DFT results

According to HSE06, a pair made of Ti on the In site and C on the O site in c-indium oxide (charge +2, spin 1/2, on the In site with 6 O at a mean 2.19 Å, about C1 symmetry, nucleus: In with 5 O at 2.09 to 2.18 Å, 3.5 Å from the atom with the most spin) (remark: the isotropic part lacks core polarization) has an isotropic ¹¹⁵In hyperfine coupling a of 15.3 MHz and an axial ¹¹⁵In hyperfine coupling b (A∥ = a + 2b) of 2.81 MHz.